Simulation summary

When Ag incorporated on the Ir sublattice in Cu1 Ir4 (I4/m) (doped with 25% silver) is calculated with DFT (PBEsol), the average DOS within approximately ±0.4 eV of the Fermi level is 0.981 states/eV per atom. We ran r2SCAN meta-GGA on the (101) surface plane of Al1 Nb5 W4 (P4/mmm) (film 6.4 angstroms in thickness) and found that its average nearest-neighbour interatomic distance is 2.640 Å, its height difference between the highest and lowest nuclei in the film is 5.563 Å and its separation of the closest pair of atoms is 2.562 Å. We ran PBEsol+DMFT on a neutral C-on-Co antisite in LaCoC (P42/mmc) (24-atom cell) and found that its largest lasting magnetic moment of any d shell in the paramagnetic regime is 1.409 μB and its maximum instantaneous local moment of a d shell is 1.749 μB. We ran r2SCAN meta-GGA on CuInAl (Ima2) and found that its lattice constant a is 5.043 Å, its b-axis lattice constant is 6.406 Å and its c-axis lattice parameter is 6.314 Å. When Hf5 Pd3 (P4/mmm) is calculated with r2SCAN meta-GGA, the lattice constant a is 3.266 Å, the c-axis lattice parameter is 14.31 Å, the ρ is 13.18 g cm⁻³, the average nearest-neighbour interatomic distance is 2.870 Å and the separation of the closest pair of atoms is 2.824 Å. We ran HSE06 hybrid DFT on As incorporated on the N sublattice in C1 N2 Zn1 (C2) (substitution level 1/16) and found that its substitution energy is 2.24 eV. We ran HSE06 hybrid DFT on the (11-20) surface of InSbO3 (R3m) (11.9 Å film) (remark: doubtful: the cells may differ in a second way, such as a distortion that only some of them made, so their differences needn't come from the stated change) and found that its electron affinity is 3.45 eV. When the (0001) surface of Mg3V2O8 (R-3m) (9.1 Å film) is calculated with DFT-LDA (remark: doubtful: it includes the strain energy of another functional's geometry), the surface energy σ is 1.64 J/m².